RPBE//rev-vdW-DF2 predicts that the reaction HI* → H* + I* on Ru(0001) precovered with 2.9 tmm per nm² (1.02 nm² cell, tmm: trimethylenemethane) (remark: the clean surface's value is doubtful; it binds differently on the clean surface) has a ΔE_TS relative to the clean surface (gas-phase reference for both) of 1.39 eV. rev-vdW-DF2 gives the reaction Rh(acac)(cod)* → Rh(CH3C(O)CHC(CH2)O)(cod)* + H* on Rh(211) precovered with 7.9 NH per nm² (1.78 nm² cell, acac: acetylacetonate, cod: 1,5-cyclooctadiene) (remark: this method missed its lab check on clean surfaces' barriers; the clean surface was searched harder than the layer; it binds differently on the clean surface) a ΔE_TS relative to the clean surface (gas-phase reference for both) of 2.94 eV. rev-vdW-DF2 gives the reaction (CH3)2NNH2* + O* → CH3N(CH2)NH2* + OH* on Mo(110) precovered with 10.7 O per nm² (1.12 nm² cell) (remark: this method missed its lab check on clean surfaces' barriers; the layer has a lower arrangement that the search missed; the layer rearranges into a higher form than its reference, and a lower one may exist) a ΔE_TS relative to the clean surface (gas-phase reference for both) of 1.04 eV. r2SCAN+rVV10//rev-vdW-DF2 predicts that the reaction Ir(EtCp)(chd)* + O* → Ir(cyclo[C(CHCH3)CHCHCHCH])(chd)* + OH* on Ir(211) precovered with 7.7 O per nm² (1.82 nm² cell, chd: 1,3-cyclohexadiene) (remark: the same calculation in rev-vdW-DF2 missed its lab check on clean surfaces' barriers; the clean surface's cell may differ in width) has a ΔE_TS relative to the clean surface (gas-phase reference for both) of 3.55 eV.